Q: What does r²SCAN give for a substitutional P impurity at the O site (P(O)) in monoclinic hafnia in P21/c, #14 (on the O site with 3 Hf neighbours at a mean 2.08 Å, net spin 1 μB at charge +2 and 0 μB at charge +1, in a metastable form at charge +1) (remark: it has rearranged away from the named sites; one charge is never the lowest (negative U); the host also self-traps holes; such energies were too low in their lab check)?
A: The vertical photoluminescence energy for hole capture at charge +1 is 1.03 eV and the vertical absorption energy for exciting a valence band electron to the defect at charge +2 is 2.87 eV.